DFT results

Within HSE06-D3(BJ)//r2SCAN+rVV10, the etch step (*Si)2(*SiH)Si(OH) + HF(g) → (*Si)2SiF(OH) + *SiH2 (HF breaking the Si-Si dimer bond) on (2×1)-reconstructed Si(100) carrying one H on every dimer atom (1.18 nm² surface cell) (remark: not checked against measurements) is found to have an adsorption energy before reaction (negative if bound) of -0.48 eV and a reaction energy (from the separated reactants to the product) of -1.39 eV. Within HSE06-D3(BJ)//r2SCAN+rVV10, the etch step (*O)3Si(OH) + HCl(g) → (*O)2SiCl(OH) + *OH (HCl breaking the Si-O back bond) on hydroxylated α-cristobalite SiO<sub>2</sub>(101) with 4.9 single silanols per nm² (1.63 nm² surface cell) (remark: not checked against measurements) is found to have an adsorption energy before reaction (negative if bound) of -0.44 eV, a reaction energy (from the separated reactants to the product) of 0.82 eV and a reaction energy (from the separated reactants to the product, at the best site found) of 0.03 eV.